First-principles data

[r2SCAN+rVV10] hexagonal dihafnium sulfide (Hf2S) in P63/mmc, #194, (0001) surface: work function = 4.99 eV
[r2SCAN] tetragonal Al5CoFe4(103) surface in P4/mmm, #123: work function = 4.44 eV
[r2SCAN] hexagonal SnCoZr(30-32) surface in P-62m, #189: work function = 4.11 eV
[r2SCAN] Hf5Ru3 in P4/mmm, (103) surface: work function = 4.17 eV
[r2SCAN] tetragonal AlRu2Sc(111) surface in P4/mmm, #123: work function = 4.34 eV
[r2SCAN] hexagonal Ti2ZrN(10-13) surface in P63/mmc, #194: work function = 3.95 eV
[r2SCAN] YScB4 in P6/mmm, (20-23) surface: work function = 3.34 eV
[r2SCAN] La4SiO2 in Cmcm, (010) surface: work function = 2.59 eV